DFT results

r2SCAN predicts that AuCu2Sn3(11-20) surface in R-3 (film thickness 3.6 Å) has a surface energy γ of 0.64 J/m^2. LDA predicts that a neutral As vacancy in Y6As2PS3 in P-1 (36-atom cell, from the pure elements) (remark: doubtful: it includes the strain energy of another functional's geometry) has a formation energy E_f of 3.79 eV.